Calculated properties

[HSE06+D3] LuYCl₂Br₄ (C2), +1.5% biaxial strain in (001), no Poisson relaxation: theoretical band gap = 5.51 eV
[GGA-PBEsol] In4AlNSb4 (R3m): volume = 29.3 Å³ per atom
[GGA-PBEsol] GeSc2S4 (Cccm) (remark: doubtful: it relaxed to a cell whose proportions differ from the given one's by over 8%): volume = 20.0 Å³ per atom
[PET-OMat-S (machine-learned potential)] Ag2MgSiTe4 (I-4): bulk modulus = 39 GPa
[GGA-PBEsol] TaTiCo6 (Pmm2), -1% biaxial strain in the (001) plane: longest distance from Ti to its first shell of neighbours = 2.641 Å, strain normal to the (001) plane = 1.013 %
[TM] GaRu₂Sc₃ (P4/mmm): energy of formation = -0.61 eV per atom
[DD-r2SCANH] CoNaCs₂C₆N₆ (Fm3̄m): theoretical smallest direct gap = 9.937 eV
[r²SCAN] Ni₄Y₂MgSi₃ (P4̄m2), under biaxial strain of +0.5% in the (110) plane: density of states within about 0.2 eV of the Fermi level = 0.615 states/eV per atom, energy relative to the unstrained cell = 0.442 meV/atom, mean in-plane stress, positive in tension = 0.972 GPa
[r²SCAN] WRuO₅ (C2/c), at the lattice parameters of TaWO₅: mean distance to the nearest neighbour = 1.882 Å, mean distance from the Ru site to its 5 nearest neighbours = 1.997 Å
[MACE-MPA-0 (machine-learned potential)] Pb₂HfCaO₆ (F4̄3m): volume = 14.7 Å³ per atom
[r²SCAN] HgSn₄SeTe₄ (I4mm), [110], [001] shear strain component = +1.5%: mean distance to the nearest neighbour = 2.995 Å, shortest distance from Te to its first shell of neighbours = 3.075 Å, longest distance from Te to its first shell of neighbours = 3.470 Å
[GGA-PBEsol] Al₅Ni₂PtCo₂ (P4mm), P4mm site ordering, fraction of unlike pairs = 27%: volume = 12.1 Å³ per atom
[rev-vdW-DF2] Ge₂Cu₃ZnO₆ (P4mm), at the lattice parameters of Ge₂Sn₃ZnO₆ (remark: doubtful): net moment = 0.05 μB per atom
[HSE] ordered PbMg₃Se₂Te₁.₅S₀.₅ (Fmm2), under biaxial strain of -1% in the (001) plane: volume = 31.1 Å³ per atom
[GGA-PBEsol] Hg₃BeTeSe₃ (Cm): mean distance from the Be site to its 4 nearest neighbours = 2.378 Å
[r²SCAN] Co₆VTa (Pmm2) (remark: doubtful): volume = 11.7 Å³ per atom
[r²SCAN] AlCsAsH (P3m1), under biaxial strain of +0.8% in the (0001) plane: hole mass (harmonic mean over directions) = 1.159 m_e, energy relative to the unstrained cell = 0.879 meV/atom, mean in-plane stress, positive in tension = 0.707 GPa
[mBJ] Mg2Hg3ZnS6 (P3m1): mean electron mass = 0.24 electron masses
[TM] TiWSr₂O₆ (C2/m): density of states within about 0.2 eV of the Fermi level = 0.293 states/eV per atom
[optB88-vdW] Co₇Hf₂ (C2/m): net moment = 0.78 μB per atom
[SOGGA] ordered WS₀.₅Se₁.₅ (Pmm2) (remark: doubtful: it includes the strain energy of another functional's geometry): energy of formation = -0.63 eV per atom
[r²SCAN] Sn₃Ag₃Y₃SrBa₂ (Imm2): theoretical band gap = 0.00 eV
[SevenNet-0 (machine-learned potential)] LiNbO3-type zinc tin trioxide: bulk modulus = 169 GPa
[GGA-PBEsol] Ru₂CeSb₂ (I4/mmm): energy of formation = -0.39 eV per atom